Computed values

Calculations on a two-dimensional structure of ordered MoSe1.5Te0.5 (C2/m, no. 12) (1-layer) with OFR2 (remark: doubtful: it includes the strain energy of another functional's geometry) yield a formation enthalpy of -0.59 eV per atom.
With HSE06, we obtain for bismuth phosphate(1 0 0) surface (Cmcm, no. 63) (7.0 Å thin film) an EA of 1.73 eV.
With r²SCAN+D3(BJ), we obtain for a sheet of In2Te5 (C2/m) (1 layer) an EA of 3.84 eV.
Calculations on Sr4CaCdPNBi2 (P4mm, no. 99) with LDA yield an incompressibility of 45 GPa.